DFT-r2SCAN predicts that orthorhombic antipolar Hf₀.₅Zr₀.₅O₂ (space group No. 61, Pbca) containing cerium on 12.5% of its cation sites (on a (111) polar-phase template at +2% epitaxial strain, in its own energetically favored orientation, one Hf₁₄Zr₁₄Ce₄O₆₄ quasirandom configuration) (remark: not checked against measurements) has a calculated E_gap (counting any defect levels) of 2.21 eV. ωB97X-D3(BJ) predicts that the gas-phase ligand exchange MoOCl4 + Al(N(CH3)2)3 → MoO(N(CH3)2)Cl3 + Al(N(CH3)2)2Cl has a length of the reacting Mo–Cl bond in the first reactant of 2.27 Å, a MBO(Mo–Cl) for the reacting bond in the first reactant of 1.09, a Mo Hirshfeld charge (first reactant) of 0.82 e, a R_Al–N (reacting bond in reactant 2) of 1.78 Å, a Mayer bond order (MBO) of the reactive Al–N bond in the second reactant of 1.11 and a Hirshfeld charge on Al in the second reactant of 0.58 e.